The reaction Si-H* + HfI4 → Si-HfI3* + HI on Si(100)-(2×1):H with one H per dimer atom (cell footprint 1.18 nm²) was studied in rev-vdW-DF2//r2SCAN+rVV10 (remark: r2SCAN+rVV10 missed its lab check on barriers), where its activation barrier relative to the adsorbed state equals 1.64 eV and its TS energy relative to separated reactants equals 1.18 eV. The etch step (*O)SiF3 + *Si-F → *O-*Si + SiF4(g) (SiF4 leaving, with a neighbour's F; once the site has reacted with 2 HF) on SiO<sub>2</sub>(101) (α-cristobalite) with 4.9 F nm⁻² (simulation cell with a 1.63 nm² cross-section parallel to the surface) was studied in RPBE//r2SCAN+rVV10 (remark: r2SCAN+rVV10 missed its lab check on barriers; a lower path may exist), where its ΔE‡ equals 3.19 eV and its E<sub>a</sub>,rev (from the adsorbed products) equals 0.71 eV.